[rev-vdW-DF2] Ru(acac)3 adsorbed on Ru(10-15), acac: acetylacetonate: nearest-neighbour distance from adsorbate Ru to surface Ru = 2.58 Å, shortest O–Ru bond length between adsorbate and surface = 1.98 Å, shortest C–Ru bond length between adsorbate and surface = 2.22 Å, longest C-C bond length in the adsorbate = 1.52 Å, r_max(Ru–O), adsorbate-internal bonds = 2.12 Å, r_max(C–O), adsorbate-internal bonds = 1.39 Å